Computed values

Al2Ni4IrRuC in P4mm ((1+1) SL) was studied in r2SCAN, where its near-Fermi-level density of states (DOS, window half-width ≈ 0.4 eV) equals 0.626 states/eV per atom.